Task: estimate the HSE06 + SOC result for tetragonal BaAl2Te4 in P4/nbm.
Answer: undoped Seebeck coefficient (900 K) -576 μV/K

Q: What does r²SCAN give for chlorine interstitial at the interface between type-A NiSi2(111) and Si(111) (sheet concentration of 1.95×10¹⁴ atoms/cm²) (remark: another sort of site lies lower; an idealized interface; this method failed its lab check)?
A: The segregation energy (from the interior of Si) is -0.51 eV, the segregation energy (from the interior of NiSi2) is -3.22 eV and the partition energy (inside NiSi2 less inside Si) is 2.72 eV.

Task: estimate the r2SCAN with HSE06 band edges result for Al on Si's site in SiO2 in I-42d (remark: further charges may be stable).
Answer: relaxation energy (electron capture at charge 0) 1.53 eV

Q: What does r2SCAN + SOC give for hole carriers in rhombohedral Bi2Se3 (remark: The undoped crystal's own electrons and holes change the coefficient by 10 μV/K or more up to 10¹⁸ per cm³ at 300 K, up to 10¹⁹ at 600 K and up to 10²⁰ at 900 K, and the second set's often at heavier doping and lower temperature too. Those values, of which some even have their sign reversed, hang on the gap, and on giving electrons and holes the same relaxation time. r2SCAN usually makes a gap too narrow. HSE06 gives these bands a gap of 0.09 eV)?
A: The Seebeck coefficient at 600 K (doping 1e+18 per cm³) is -12 μV/K.

Task: estimate the r²SCAN result for Ca2PtGe2 in P4/mbm.
Answer: field gradient Vzz (Pt) 13.0 ×10²¹ V/m² and field gradient's asymmetry (Pt) 0.00

Q: What does r2SCAN+rVV10 with HSE06 band edges give for Sm at the Cd position (SmCd) in cubic ordered Cd0.875Zn0.125Te in F-43m (at (0.0, 0.25, 0.25), Wyckoff 24g, synthesis conditions most conducive to this defect) (remark: further charges may be stable)?
A: The formation energy with Fermi level at valence band top (charge -1) is 3.95 eV.

Task: estimate the r²SCAN result for Ni5Ir in Cmmm.
Answer: field gradient Vzz (Ir) -2.41 ×10²¹ V/m², field gradient's asymmetry (Ir) 0.54, quadrupole coupling size (Ir) 47.5 MHz and highest NQR line (Ir) 24.9 MHz

Task: estimate the r²SCAN result for orthorhombic SrSeO4 in Cmcm (300 K).
Answer: median lifetime (heat carriers) 5.9 ps

Task: estimate the r2SCAN + SOC result for hole carriers in rhombohedral Ba3YInS6 in R-3c.
Answer: highest power factor over relaxation time (300 K) 17 ×10¹⁰ W/(m K² s), highest power factor over relaxation time (600 K) 27 ×10¹⁰ W/(m K² s) and highest power factor over relaxation time (900 K) 33 ×10¹⁰ W/(m K² s)

Task: estimate the HSE result for F at the S position (FS) in 3R-MoS2 (on the 3a site, fractional coordinates 0, 0, 0.42).
Answer: emission width at 300 K (electron capture at charge +1) 0.30 eV

Q: What does r²SCAN give for anhydrite II (CaSO4) (600 K)?
A: The four phonon percent of heat carrying phonons scattering is 25 and the tunnelling percent of conductivity is 13.

Q: What does r²SCAN give for SrCu2GeSe4 in Ama2?
A: The rms displacement along one axis at 298 K (Sr) is 0.118 Å, the rms displacement along one axis at 298 K (Cu) is 0.129 Å, the rms displacement along one axis at 298 K (Ge) is 0.094 Å and the rms displacement along one axis at 298 K (Se) is 0.102 Å.

Task: estimate the r2SCAN + SOC result for tetragonal NbNi9In2 in P4/mmm.
Answer: magnetic anisotropy constant 0.0047 MJ/m³ and magnetic anisotropy energy 0.0011 meV per magnetic atom

Q: What does r²SCAN give for orthorhombic La2IrZn5 in Cmcm?
A: The field gradient Vzz (Ir) is 29.4 ×10²¹ V/m², the field gradient's asymmetry (Ir) is 0.05, the quadrupole coupling size (Ir) is 579 MHz and the highest NQR line (Ir) is 290 MHz.

Task: estimate the r²SCAN result for the 193Ir Mössbauer spectrum of Hf3NiIr2GaAl2 in Amm2.
Answer: quadrupole splitting (Ir) 6.91 mm/s, field gradient Vzz (Ir) 44.4 ×10²¹ V/m² and field gradient's asymmetry (Ir) 0.22

Q: What does r2SCAN with HSE06 band edges give for Gd at the Sr position (GdSr) in monoclinic Sr2P6O17 in P21 (on the 2a site, fractional coordinates 0.19, 0, 0.38) (remark: 4f levels left out)?
A: The transition level above valence band (+1/-1) is 4.96 eV and the transition level below conduction band (+1/-1) is 2.53 eV.

Q: What does r²SCAN give for tetragonal Ce2CdO2Se2 in P42/nmc?
A: The net magnetic moment is 0.29 μB per atom.

Task: estimate the r2SCAN+rVV10 result for a neutral Ga monovacancy (VGa) in monoclinic Ba2GaGeN in P21/m (Ga-rich) (remark: ends as Ge on Ga's site beside a vacancy of Ge).
Answer: formation energy 2.09 eV

Q: What does DD-RSH-CAM give for an As monovacancy (VAs) in tetragonal ordered Mg0.5Cd0.5SnAs2 in I-4?
A: The transition level above valence band (+1/0) is 0.44 eV, the transition level below conduction band (+1/0) is 0.51 eV, the transition level above valence band (0/-1) is 0.70 eV and the transition level below conduction band (0/-1) is 0.25 eV.

Task: estimate the r²SCAN result for the 197Au Mössbauer spectrum of Ba2Mg6Au3 in P-62m.
Answer: quadrupole splitting (Au) -1.73 mm/s, field gradient Vzz (Au) -14.9 ×10²¹ V/m² and field gradient's asymmetry (Au) 0.76

Task: estimate the HSE06 + SOC result for tetragonal Ta2Rh2InSb in I-42d.
Answer: undoped Seebeck coefficient (600 K) -158 μV/K

Q: What does r2SCAN+rVV10 give for an Al(110) contact to single-layer Sb2Te3?
A: The change of vacuum level on adding the sheet is 0.264 eV.

Task: estimate the r²SCAN result for the 197Au Mössbauer spectrum of ThAu2Si2 in I4/mmm.
Answer: quadrupole splitting (Au) -1.54 mm/s, field gradient Vzz (Au) -14.5 ×10²¹ V/m² and field gradient's asymmetry (Au) 0.00

Task: estimate the r²SCAN result for Sc4Ru3Pt in R-3m.
Answer: field gradient Vzz (Pt) -0.19 ×10²¹ V/m² and field gradient's asymmetry (Pt) 0.00